[r2SCAN+U] hexagonal dysprosium manganite [P6_3cm]: Vzz(Mn) = -0.81 ×10²¹ V/m², electric field gradient asymmetry η at the manganese nucleus = 0.47, absolute value of the nuclear quadrupole coupling constant of manganese = 6.48 MHz, max. NQR freq. (Mn) = 1.87 MHz